Simulation summary

* alpha-Al2O3 in R-3c, interstitial Ta, net spin 2 μB at charge -1 and 1 μB at charge -2, in a metastable form at charge -2: DD-r2SCAN (remark: one charge is never the lowest (negative U); the spin is unsure; such barriers missed their lab check, and real ones can be far lower) classical capture barrier from the configuration-coordinate curves (electron capture at charge -1) 0.11 eV, Marcus capture barrier (electron capture at charge -1) 0.10 eV
* rutile TiO2 with 4 P for Ti and 1 Ti vacancy in 16 formula units, lowest arrangement found, stress-free, space group P1, the ideal rutile cell's axes a ≤ b: LDA (remark: the same calculation in r2SCAN+rVV10 missed its lab check; the rutile cell can't hold a distortion that may lower it; the cell is polar, so this may be a frozen ferroelectric's response; undoped rutile TiO2 comes out much too soft) soft-mode frequency along a 152 cm-1, soft-mode frequency along b 98 cm-1, soft-mode frequency along c 89 cm-1, soft-mode share of the ionic permittivity along a 0.11, soft-mode share of the ionic permittivity along b 0.16, soft-mode share of the ionic permittivity along c 0.11
* amorphous indium gallium zinc oxide with an atomic ratio of In:Ga:Zn = 3:1:1, metal with a share of the trapped electrons at an O vacancy holding one H (charge -1; with two electrons trapped on metals): r2SCAN (remark: such values missed their lab check, which had only other elements; a learned potential made the glass; most sites may ionize in a larger cell; some sites include a lasting rearrangement of the glass; most sites are probably less stable than at charge +1) size of the quadrupole coupling C_Q of ¹¹⁵In (mean over the 3 sites where it's bonded to 5 O) 140 MHz
* amorphous oxide of In and Zn in the atomic ratio 2:1, O atom (bonded to 2 In and 2 Zn at 1.95 to 2.26 Å), pristine structure from quench run 3: HSE06 on r2SCAN geometries (remark: such values missed their lab check; a learned potential made the glass; the sign means little, as η is near 1) quadrupole coupling C_Q of ¹⁷O 2.93 MHz
* β-Si3N4(10-10) surface bearing 4.5 NH2 and 4.5 NH per nm², with 6.0 HCl per nm² adsorbed, in-plane supercell area: 1.32 nm2: r2SCAN+rVV10 number of broken back bonds in the cell 0
* interfacial N dangling bond backed by three Ga, with F added, in Si3N4 on the polar faces of GaN, depth 1.1 Å in the GaN, N-polar (000-1) face against Si3N4, interface 2: HISS (remark: one site in one model; the site was built around H, so may be tight; a lower structure may be missing; not checked against measurements) binding energy (positive if bound) relative to a free F atom (charge 0 before and after) 2.43 eV, binding energy (positive if bound) relative to a free F atom (Fermi level at the VBM of GaN) 2.43 eV
* polar orthorhombic Pca21 phase of HfO2 with sulfur on 6.25% of the anion sites, unstressed Hf32O60S4 supercell, single-domain, long axis labelled 1, positive 3 along the polarization relative to the fluorite parent phase: HSE06 (remark: not checked against measurements) piezoelectric constant d33 -3.3 pm/V, piezoelectric constant d31 -1.7 pm/V, piezoelectric constant d32 -2.9 pm/V, piezoelectric constant d15 -4.1 pm/V, piezoelectric constant d24 6.8 pm/V, piezoelectric constant d33,f of a clamped film (along c) -4.82 pm/V
* wurtzite BeO in P63mc, no. 186, defect pair of a Li dopant on a Be site and a H interstitial defect (Li_Be–H_i), Cs geometry, charge q = 0: RPBE at r2SCAN's lattice bond length H-O (at the defect) 0.977 Å, distance H···O (to the nearest acceptor that the defect's H faces) 1.895 Å, bond length Li-H (at the defect) 1.673 Å
* zircon-type HfSiO4, vanadium dopant on a Hf site, charge 0, spin 1/2, about D2d symmetry, nucleus: V with 8 O at 2.05 to 2.17 Å, part of the defect and with the most spin: HSE06 net spin on the atom (in its Voronoi cell) 1.052 electrons, net s spin on the atom (in its PAW sphere) 0.006 electrons, net p spin on the atom (in its PAW sphere) 0.009 electrons, net d spin on the atom (in its PAW sphere) 1.031 electrons
* F interstitial near the amorphous SiO2/amorphous InGaZnO4 interface, 1.7 Å past interface 2 into the amorphous InGaZnO4, for q = +1 bound to 1 Ga + 1 Zn, for q = -1 bound to 1 In + 1 Zn: TASK (remark: one site in one model; one charge is only metastable; the glass itself may hold the carrier; includes a wider rearrangement of the stack; involves a charge at which the stack's own anions bond to each other; the defect moves or rebonds away from this site; its depth differs with its charge; the same calculation in HSE06 missed its lab check) transition level above valence band of amorphous InGaZnO4 (+1/-1) -0.24 eV
* Al3Ni2 in P-3m1, no. 164, Ge diffusion by exchange with a vacancy, on the Al sublattice, in a pair with one Al vacancy: optB86b-vdW on r2SCAN geometries (remark: not checked against measurements) solute-vacancy binding energy (positive if they attract) 0.21 eV
* AlN, Pd dopant on an Al site (Pd_Al), total spin moment of 2 μB in the -1 charge state and 1 μB in the -2 charge state: DD-r2SCAN (remark: such values missed their lab check) relaxation energy (charge -1, from the geometry of charge -2) 0.68 eV, Huang Rhys factor (charge -1, from the geometry of charge -2) 13, effective phonon energy (charge -1, along the -1/-2 configuration coordinate) 45 meV, relaxation energy (charge -2, from the geometry of charge -1) 0.66 eV, Huang Rhys factor (charge -2, from the geometry of charge -1) 13, effective phonon energy (charge -2, along the -1/-2 configuration coordinate) 41 meV
* monoclinic HfO2(010) between Pt(111) electrodes, added F atom (bonded to 2 Hf at 2.13 Å and 1 Pt at 2.24 Å; 1.9 Å into the monoclinic HfO2(010) from the electrode's outer plane) at interstitial F (1.9 Å into the monoclinic HfO2(010) from the electrode's outer plane) in a stack: PBEsol ΔSCF on r2SCAN geometries (remark: atoms' shifts narrowly missed their lab check; one small model of the interface; the oxide's binding energies are probably too high) core-level F 1s binding energy (from the Fermi level, calibrated to one measured line) 684.78 eV
* metal-insulator-metal stack (amorphous Al2O3, TiN(001) electrodes), N atom (bonded to 6 Ti at 2.10 to 2.12 Å; 3.0 Å from the defect's centre; 2.1 Å into the electrode from the electrode's other outer plane) at O on N's site (4.2 Å into the electrode from the electrode's outer plane) in a stack: r2SCAN ΔSCF (remark: atoms' shifts narrowly missed their lab check; one small model of the interface; the stack has a lower, rebuilt form) core-level N 1s binding energy (from the Fermi level, calibrated to one measured line) 397.34 eV, core-level N 1s binding-energy shift (relative to the mean line inside the electrode without the defect) 0.21 eV
* pre-reactive complex in the gas-phase insertion reaction of W(CH3)6 with SiH2 to give W(SiH2CH3)(CH3)5, 2S+1 = 1: ωB97M-V//ωB97X-D3(BJ) (remark: not checked against measurements) enthalpy at 298 K relative to the separated reactants -29.5 kJ/mol
* amorphous Ta45Si30C25, melt-quenched: PBEsol (remark: some light atoms bonded to each other; a learned potential made the glass) shortest distance from C to the nearest C 1.40 Å, shortest distance from C to the nearest Si 1.79 Å, shortest distance from C to the nearest Ta 2.04 Å, shortest distance from Si to the nearest Si 2.30 Å, shortest distance from Si to the nearest Ta 2.38 Å, shortest distance from Ta to the nearest Ta 2.69 Å
* gaseous AsH2(NiPr2), name: (diisopropylamino)arsine: binary-encounter-Bethe (BEB) theory on Hartree-Fock orbitals with an ωB97M-V threshold (remark: not checked against measurements) electron energy at the peak of the ionization cross section 72 eV
* α-quartz SiO2 in P3221, S on O's site next to a vacancy of Si, charge +1, spin 1/2, about C1 symmetry, nucleus: S with 2 O at 1.57 to 1.59 Å, part of the defect and with the most spin: HSE06 (remark: this charge is never the stable one) net spin on the atom (in its Voronoi cell) 0.533 electrons, net s spin on the atom (in its PAW sphere) 0.027 electrons, net p spin on the atom (in its PAW sphere) 0.351 electrons, net d spin on the atom (in its PAW sphere) 0.018 electrons
* beta-Ga2O3 in C2/m, Ca on Ga's site next to Ge on Ga's site, in its lowest form at each charge: DD-r2SCAN (remark: not checked against measurements) relaxation volume (charge 0) 11.2 Å³, slope of the formation energy with tensile biaxial strain in the (001) plane (charge 0) -224 meV/%, slope of the formation energy with tensile strain under uniaxial stress along [100] (charge 0) -50 meV/%
* N vacancy near the interface of SiO2 on the polar faces of Al0.25Ga0.75N, 5.9 Å into the Al0.25Ga0.75N from interface 2, the N face, (000-1), of Al0.25Ga0.75N against SiO2, total charge +2, reaction: H in the N vacancy → the vacancy + H on a nearby anion: HSE06 + transition-state theory with a kT/h prefactor (remark: one path at one site in one model; the products have a lower arrangement; not checked against measurements) log10 of the zero-point-corrected reverse rate per second (at 125 °C) 4.5, log10 of the zero-point-corrected reverse rate per second (at 400 °C) 8.1
* amorphous In-Ga-Zn oxide (In:Ga:Zn = 1:3:2), O atom (bonded to 2 Ga and 1 Zn at 1.85 to 1.96 Å), defect-free, quenched sample 6: HSE06 on r2SCAN geometries (remark: such values missed their lab check; a learned potential made the glass; the sign means little, as η is near 1) quadrupole coupling C_Q of ¹⁷O -4.55 MHz
* θ-TaN(0001), with a full layer of NH in the places of the next N, C atom (in C3H9Si; bonded to 3 H and Si; one of 3 alike) of the adsorbed product of the step N-H* + SiMe3(NMe2) → N-SiMe3* + HNMe2, coverage 1.12 per nm²: r2SCAN ΔSCF on r2SCAN+rVV10 geometries (remark: not checked against measurements; an idealized termination; the program warned about the relaxation's electronic state; the slab is probably too thin, so it may be 0.4 eV off; the product may have lower forms) initial-state part of the C 1s shift (relative to C bonded to 3 H and Si in gaseous SiMe3(NMe2), after adding the adsorbate-free surface's work function) -0.55 eV
* SiH2I2* → SiHI2* + H* on the Si-terminated Mo3Si(110) surface with 3.0 CO/nm² preadsorbed, periodic surface cell of 1.35 square nanometres: harmonic transition-state theory on rev-vdW-DF2 (remark: this method missed its lab check on clean surfaces' barriers) log10 of the backward rate constant in s⁻¹ (300 °C, per site at unit coverages) 9.5, log10 of the reaction probability per collision from the gas (300 °C, if the layer doesn't block it) 0.0
* cubic Sc2O3 in Ia-3, no. 206, Ta interstitial defect (Ta_i): r2SCAN Bader charge of the Ta atom (defect charge +5) 2.89 e, Bader charge of the Ta atom (defect charge +4) 2.57 e, Bader charge of the Ta atom (defect charge +3) 2.23 e, Bader charge of the Ta atom (defect charge +2) 1.87 e, Bader charge of the Ta atom (defect charge +1) 1.54 e, Bader charge of the Ta atom (defect charge 0) 1.13 e
* adsorbed CH3CHOH on Mo(110) with preadsorbed CO at 10.7 per nm², periodic surface cell of 1.12 square nanometres: optB88-vdW//rev-vdW-DF2 (remark: the same calculation in rev-vdW-DF2 missed its lab check on clean surfaces; includes a transfer of charge that depends on the cell, and is probably overstated; it binds differently on the clean surface) change in adsorption energy from the clean surface (positive if weaker) 0.76 eV
* parallel bilayer of CdI2-type ZnBr2 on HfSe2 in AbC CaB stacking, registry given bottom first, anions in caps, strained to a shared lattice constant a: HSE06-D3(BJ) on r2SCAN+rVV10 geometries (remark: not checked against measurements) electrostatic potential step (vacuum above minus below) 71.3 mV
* the reaction CH3OH* → CH3O* + H* on Ir(111) precovered with 7.8 CO per nm², 1.03 nm² cell: rev-vdW-DF2 (remark: this method missed its lab check on clean surfaces' barriers; the layer rearranges into a higher form than its reference, and a lower one may exist) activation barrier from the adsorbed reactant 0.76 eV, reverse activation barrier from the separately adsorbed products 0.57 eV, energy of the transition state relative to the gas-phase reactant 0.36 eV, energy of the transition state less that on the clean surface, both relative to the gas 0.36 eV
* Si₂Ge≡Si• defect at the SiO2/Si0.5Ge0.5(001) interface, Si0.5Ge0.5 pseudomorphic to Si, 0.8 Å into the Si0.5Ge0.5 from interface 2, total charge 0, reaction: Si• + NH3 → Si-NH2 + H: HISS (remark: one path at one site in one model; the bonds that change differ from those named; the released atom ends up bonded, not free; not checked against measurements) energy of the initial state relative to the neutral dangling bond alone and NH3 in the gas -0.17 eV, energy of the transition state relative to the neutral dangling bond alone and NH3 in the gas 1.67 eV, energy of the final state relative to the neutral dangling bond alone and NH3 in the gas 0.58 eV
* gaseous Mo(CO)3(NH3), name: amminetricarbonylmolybdenum: binary-encounter-Bethe (BEB) theory on G0W0 levels//ωB97X-D3(BJ) (remark: not checked against measurements) total electron-impact ionization cross section at 8 eV 0.371 Å², total electron-impact ionization cross section at 10 eV 1.62 Å², total electron-impact ionization cross section at 12 eV 2.72 Å², total electron-impact ionization cross section at 15 eV 4.51 Å², total electron-impact ionization cross section at 20 eV 8.45 Å², total electron-impact ionization cross section at 30 eV 14.1 Å²
* V_O near the a-Al2O3/bixbyite-In2O3(001) interface, bixbyite In2O3, d = 2.5 Å from interface 2, 4 In neighbours: r2SCAN (remark: one site in one model; shallow levels aren't counted) stable charge across the gap of bixbyite In2O3 2 e
* elementary step Si2Cl6* → 2 SiCl3* on a CoSi(100) slab exposing both Co and Si and precovered with 3.4 PF3/nm², periodic surface cell of 1.17 square nanometres: harmonic transition-state theory on optB88-vdW//rev-vdW-DF2 (remark: the same calculation in rev-vdW-DF2 missed its lab check on clean surfaces' barriers; the barrier may be far too high, as the path may not begin at the reactant's lowest pose; may be too fast, as any rise to the separated fragments isn't counted; further bonds break past the saddle) log10 of the forward rate constant in s⁻¹ (200 °C) -8.3, log10 of the forward rate constant in s⁻¹ (300 °C) -4.6, log10 of the forward rate constant in s⁻¹ (400 °C) -2.0, log10 of the reaction probability per collision from the gas (300 °C, if the layer doesn't block it) -12.3
* the reaction SiH3Cl* → SiH3* + Cl* on Si-terminated HfSi(210) (axes b < c < a): r2SCAN+rVV10//rev-vdW-DF2 (remark: the same calculation in rev-vdW-DF2 missed its lab check; it probably has a faster way to split) activation barrier from the adsorbed reactant 0.03 eV, energy of the transition state relative to the gas-phase reactant -1.63 eV